Computed values

Formula & Symmetry & Case & Method & Remark & Result \\
\hline
Si(100)-(2×1), with one H on each dimer atom & - & Si atom (in SiH2; bonded to 2 H, and to 2 Si of the surface) of reacted SiH2 (inserted into a surface Si-Si bond), coverage 0.85 per nm² & HSE06 ΔSCF on r²SCAN+rVV10 geometries & not checked against measurements; other products may be lower & EB(Si 2p3/2) − EB(Si 2p3/2 of Si bonded to 2 H in gas-phase SiH₂) -3.83 eV \\
dried amorphous SiO₂ surface with strained, exposed Si and a free OH density of 1.4 nm⁻² & - & O atom (in CH3O; bonded to C, and to Si of the surface; accepting an H bond from O) of reacted Hf(OMe)4 (split into C3H9HfO3 (on O and Si) and CH3O (on Si)), surface coverage 0.69 nm⁻² & r²SCAN ΔSCF on r²SCAN+rVV10 geometries & not checked against measurements; one small patch, and a learned potential made the glass; the surface is metastable, as it has a lower form; other products may be lower & O 1s core-level shift with respect to O bound to C and Hf in gaseous hafnium tetramethoxide 1.10 eV; initial-state part of the O 1s shift (relative to O bonded to C and Hf in gaseous Hf(OMe)4) 1.28 eV; final-state (screening) part of the O 1s shift (relative to O bonded to C and Hf in gaseous Hf(OMe)4) -0.18 eV \\
Sn-for-Ta substitution in amorphous Ta₅₀C₂₅N₂₅ & - & site-averaged & RPBE on r²SCAN geometries & not checked against measurements; a learned potential made the glass; only 1 site gave a value; sites were chosen for an easy hop of the host's atom & binding energy to a neighboring Ta vacancy (positive = attractive) 0.13 eV; Em (hop into adjacent Ta vacancy) 0.09 eV; relative activation energy for vacancy hopping vs Ta (barrier difference less binding) -0.98 eV \\
(111) surface of copper, initially bare, with 1.5 fluorine atoms added per square nanometer & - & recoil ejection of Cu from the surface, kick along the outward normal to the Cu atom, which has 9 Cu-Cu and 1 Cu-F bonds to the surface and lies 1.40 Å below the highest atom, 0.66 nm² cell at 0 K, one trajectory after a recoil of 5.706 eV & r²SCAN molecular dynamics & may be off, as the trajectory didn't conserve energy well & potential energy change at 13.99 fs 0.54 eV; potential energy change at 25.69 fs 0.88 eV; potential energy change at 40.74 fs 1.58 eV; potential energy change at 57.29 fs 2.69 eV; potential energy change at 76.2 fs 3.48 eV; potential energy change at 95.81 fs 4.02 eV \\
gaseous As(SiH3)⁺ & - & doublet, rearranged, cation of: (silyl)arsenic & ωB97X-D3(BJ) & - & zero-point vibrational energy (ZPVE) 0.617 eV; lowest harmonic vibrational wavenumber 412 cm^-1; highest ν_harm 2321 cm^-1 \\
bare W(110) & - & N atom (in C6H18HfN3; bonded to 2 C and Hf) of the adsorbed product of the step Hf(NMe2)4 → Hf(NMe2)3* + NMe2*, coverage 0.88 per nm² & RPBE ΔSCF on r²SCAN+rVV10 geometries & its lab check passed, but had no case like this; the product may have lower forms; the hole is probably overscreened in this small cell; a charge-transfer final state, so the main line may lie higher & BE(N 1s) relative to the Fermi edge with single-line experimental calibration 398.14 eV \\
SiN:H (amorphous, H content 20 at.%, model Si₄₄N₆₂H₂₆) & - & one HF molecule, passing through a ring of 9 Si and 9 N at one periodic cell's bottleneck, centred 1.58 Å from the nearest atom of the undisturbed structure, closest contact 1.40 Å between H of the gas and N of the glass & transition-state theory on r²SCAN+rVV10 & not checked against measurements; the glass is a bond-switching model; may hold only below about 10^-1 Pa; for the intact gas, which may also react with the glass; uncertain by an order of magnitude or more; a real film may be far more permeable & log10 of that cell's dilute-gas permeability in mol/(m s Pa) at 25 °C -13.9 \\
amino-functionalized (001) facet of monoclinic-phase HfO₂, carrying 3.8 NH₂ bridges and 3.8 OH bridges per nm² & - & N atom (in C6H18HfN3; bonded to 2 C and Hf, and to Hf of the surface) of the adsorbed product of the step N-H* + Hf(NMe2)4 → N-Hf(NMe2)3* + HNMe2, surface coverage 0.95 nm⁻² & PBEsol ΔSCF on r²SCAN+rVV10 geometries & its lab check passed, but had no case like this; the surface is metastable, as it has a lower form; the product may have lower forms & binding energy Eb of the nitrogen 1s level with respect to the vacuum level of the surface without adsorbates (calibrated to one measured line) 402.36 eV \\
hafnium mononitride & Fm3̄m & F trapped at a vacancy of N, fluorine with 6 Hf in its first coordination shell & PBEsol on rescaled r²SCAN geometries & not checked against measurements & interstitial F–vacancy binding energy without zero-point correction (positive = attractive) 2.64 eV; zero-point-corrected vacancy binding energy E_bind of interstitial F (ZPE from r2SCAN, positive when binding is favorable) 2.72 eV \\
amorphous Si2N2O with 1.7 NH2, 3.4 OH and 3.4 NH per nm² & - & etch step (*NH)2(*O)SiF + HF(g) → (*NH)(*O)SiF2 + *NH2 (HF breaking the Si-N back bond), at the Si that starts bonded to F at 1.59, O at 1.64, N at 1.69 and N at 1.71 Å, whose 1.71 Å bond breaks, 1.18 nm² cell & r²SCAN+rVV10 & not checked against measurements; one patch of a glass that a learned potential made; one site of one small amorphous model; the surface is metastable, as it has a lower form & adsorption energy ΔE_ads of the unreacted species (more negative = more strongly bound) -0.66 eV \\
amorphous HfO₂/amorphous SiO₂ stack sandwiched between TiN(001) electrodes with 1.7 additional oxygen atoms/nm² & - & N atom (bonded to 6 Ti at 2.09 to 2.13 Å; 3.0 Å from the defect's centre; 2.1 Å into the electrode from the electrode's outer plane against the amorphous HfO2) at O on N's site (4.2 Å into the electrode from the electrode's outer plane against the amorphous HfO2) in a stack & r2SCAN meta-GGA & one small model of the interface & ground-state Bader charge of N -1.85 e \\
Be-for-W substitution in amorphous WN & - & site-averaged & PBEsol on r²SCAN geometries & not checked against measurements; a learned potential made the glass; only 1 site gave a value; sites were chosen for an easy hop of the host's atom & Em (hop into adjacent W vacancy) 0.29 eV \\
Pb2ZrTiO6 & R3m & interstitial Cu & r²SCAN with HSE06 band edges & a lower state may be missing; a charge may not be stable; a further charge may be stable & minimum stable charge state -1 e \\
one iron atom on an unsupported 1T-HfS₂ monolayer with two sulfur vacancies, one on each side, at the closest possible distance & - & landing site, 46 atoms in the sheet supercell & HSE06+rVV10 on r²SCAN+rVV10 geometries & - & E_HOMO − E_vac (atom side) -5.02 eV; E_LUMO − E_vac (atom side) -4.75 eV \\
TiCl₄ on clean Pd(111) & - & molecular adsorbate, areal density 0.95 nm⁻² & r²SCAN+rVV10 & - & E_def,surf 0.15 eV; adsorbate preparation energy 3.11 eV; adsorbate-surface interaction energy E_int at the adsorbed geometry -5.49 eV; nonlocal vdW term of the adsorption energy -0.79 eV; ΔZPVE upon adsorption 0.00 eV; highest harmonic wavenumber of the adsorbate 326 cm^-1 \\
ruthenium monoaluminide & Pm3̄m & Si on Ru's site at the antiphase boundary on (112), R = 1/2[111̄], after in-plane sliding away from the ideal structure & RPBE on r²SCAN geometries & not checked against measurements; may be too low, as whole planes slid & ΔE_seg (site adjacent to the fault plane, nearest position, negative = segregation favored) -1.129 eV \\
N on Se's site beside N on Se's site in the same plane in free-standing monolayer 2H-WSe2 & - & - & rev-vdW-DF2 & a lower bound, as the guest's own compounds aren't counted; not checked against measurements & E_form of the neutral defect, W-rich, N reference: N₂ gas 0.30 eV; E_form of the neutral defect, Se-rich, N reference: N₂ gas 1.78 eV \\
OSiO on Si-terminated C54-TiSi₂(111) & - & - & rev-vdW-DF2 & - & total net Bader charge summed over the adsorbate atoms -1.76 e; adsorption-induced work function change at a coverage of one adsorbate per 1.36 nm² 0.17 eV; highest harmonic vibrational frequency of the adsorbate 698 cm^-1 \\
InGaZnO4 & P2/m & interstitial N, Ga and Zn ordered in rows, charge +1, spin 1, about Cs symmetry, nucleus: In with 6 O at 2.10 to 2.31 Å, 2.95 Å from the atom with the most spin & HSE06 hybrid DFT & this charge is never the stable one; the isotropic part lacks core polarization & principal ¹¹⁵In hyperfine coupling constant of smallest magnitude 17.1 MHz; A(¹¹⁵In) principal value (second largest in magnitude) 17.5 MHz; A(¹¹⁵In) principal value (largest in magnitude) 28.1 MHz \\
the reactant complex of the gas-phase insertion TaF5 + SiCl2 → Ta(SiCl2F)F4 & - & singlet & PW6B95-D3(BJ)//ωB97X-D3(BJ) & not checked against measurements & H(298 K) − ΣH(free reactants, 298 K) -70.6 kJ mol⁻¹ \\
Si₃₂P₄O₇₄ model of phosphosilicate glass with one phosphorus atom per eight silicon atoms & - & reaction P-O + NH3 → P-NH2 + H-O of one molecule with one P-O bond, one representative bond, r = 1.57 Å, attacked atom P (neighbors O ×4), leaving atom O (neighbors P ×1, Si ×1, bond angle 134°) & r²SCAN on r²SCAN+rVV10 geometries & barely checked against measurements; the glass is a bond-switching model; probably about 0.2 eV too low, to judge by coupled cluster on molecules; the highest of 2 saddles; the H passes by way of another atom; a higher saddle may lie on the way & E(TS) − E(free molecule) − E(empty glass) 1.64 eV; activation energy relative to the molecule's lowest-energy state next to the bond 1.86 eV \\
aluminium nitride & P6₃mc & cleavage through a sheet of Be on Al sites in the (10-10) plane, wurtzite-type, 1 Be per 4 planar primitive cells (1.62 at./nm²), electrically neutral cell, fracture through the 1.79 Å gap between atomic planes, Al and N in the outermost layer of each face & HSE06 on r²SCAN geometries & not checked against measurements; may depend on the slab's thickness & change in relaxed cleavage energy per beryllium atom (energy of segregation from the crystal to the cleaved surface, negative means embrittlement) -2.07 eV; relative change in relaxed W_sep vs. the pure crystal -11.5 %; relaxed work of separation W_sep (both surfaces combined) 4.13 J/m2 \\
CHCCH(ads) → CHCC(ads) + H(ads) on ε-TaN(101̄1) (N termination) & - & - & harmonic transition-state theory on r²SCAN+rVV10//rev-vdW-DF2 & the same calculation in rev-vdW-DF2 missed its lab check on barriers & base-10 logarithm of the forward reaction rate constant in s⁻¹ at 200 °C 6.1; base-10 logarithm of the forward reaction rate constant in s⁻¹ at 300 °C 7.5; base-10 logarithm of the forward reaction rate constant in s⁻¹ at 400 °C 8.5; log10 of the reverse reaction rate per site in s⁻¹ at unit coverages and 300 °C 3.5 \\
an isolated pair of neutral Ni and Rh atoms & - & lowest electronic state found, relative to the separate atoms & scalar-relativistic PBE0 & not checked against measurements & E_int at R = 1.3 Å 25.61 eV; E_int at R = 1.4 Å 14.89 eV; E_int at R = 1.5 Å 8.076 eV; E_int at R = 1.6 Å 3.799 eV; E_int at R = 1.8 Å -0.222 eV; E_int at R = 2 Å -1.435 eV \\
Al(CH₃) adspecies on the Al termination of Al₃Ta(110) & - & - & rev-vdW-DF2 & - & d(Al_ads–Ta_surf), shortest 2.62 Å; shortest bond between an Al atom of the adsorbate and an Al atom of the surface 2.71 Å; Al–C bond distance in the adsorbate 1.97 Å; C–H bond distance in the adsorbate 1.10 Å \\
SbF₂⁻ formation by electron attachment to gas-phase SbF₂Br with loss of a neutral bromine atom & - & - & PBE0-D3(BJ)//ωB97X-D3(BJ) & not checked against measurements & 0 K thermochemical threshold energy 1.72 eV \\
ordered In₀.₁₂₅Al₀.₈₇₅N & Cm & Pb_In center, ordered phase of the alloy & DD-RSH-CAM & a charge may not be stable; this method missed its lab check on levels & emission linewidth at room temperature for hole capture by the 0 charge state 0.63 eV \\
GaF3(01-12) at its fivefold site & - & reaction Ga* + 3 F* + 3 Hhfac(g) → Ga vacancy + Ga(hfac)3(g) + 3 HF(g) at a top Ga atom (originally bonded to 5 F), 2.01 nm² cell & r²SCAN+rVV10 & this method missed its lab check on which materials etch & energy change of the overall reaction per etched atom 3.16 eV \\
CuAl2 & I4/mcm & (112) surface, outer planes as cut: Al/Al2Cu2/Al/Al at depths of 0.0/0.7/1.3/2.1 Å, axes: 6.0 × 6.0 × 4.9 Å & optB88-vdW//rev-vdW-DF2 & not checked against measurements & workfunction 4.45 eV \\
one Cr atom on a perfect, vacancy-free 1H-MoTe₂ ML sheet (freestanding) & - & - & rev-vdW-DF2 on r²SCAN+rVV10 geometries & not checked against measurements; the top is a crossing of two electronic states; a trap on the path costs more to leave; assumes that the spin changes freely & Eb for penetration through the sheet, from the landing site 1.26 eV \\
solid Zn(tmeda)(OAc)2 & - & crystalline molecular solid, C2/c symmetry, primitive-cell Z = 2 & rev-vdW-DF2 & this method missed its lab check on differences between like compounds; the molecule's bonding changes as it leaves the crystal; this functional's sublimation energies depend on the pseudopotentials & vibrationless sublimation energy Δ_subE at 0 K 139.4 kJ mol⁻¹; latent heat of sublimation at 298 K, estimated by subtracting 2RT from the static energy 134.5 kJ mol⁻¹; negative of the intermolecular contribution to the lattice energy (−U_inter) 153.5 kJ mol⁻¹; monomer relaxation energy E(optimized) − E(crystal geometry) -14.1 kJ mol⁻¹ \\
aqueous cleavage of the Si-N bond of Si(NHSiH3)3-NH2 (a cluster model of silicon nitride) by HO2⁻ (keeping its O-O bond) & - & 3 additional explicit H₂O, etchant at 1 mol L⁻¹, associative reaction path & ωB97M-V/C-PCM//B3LYP-D4 & this method missed its lab check; ωB97M-V's Si-N barriers are far below those from measured etch rates & Gibbs free energy barrier at 25 °C (largest rise from the reactants or any preceding minimum) 57.1 kJ mol⁻¹; log10 of the per-bond transition state theory rate in s⁻¹ at 25 °C in 1 M etchant 2.8 \\